Computed values

Within DFT-r2SCAN, Pt$_5$NiV$_2$ [Pbam] is found to have a magnitude of the Ni quadrupole coupling constant of 5.30 MHz and a Ni NQR frequency ν$_{NQR}$ (highest line) of 2.77 MHz.